Computed values

ZrNi2Si2 (I4/mmm) by a calculation of the electrons' pair interaction (RPA screening on LDA's bands) -> Fermi-surface-averaged screened Coulomb interaction μ 0.31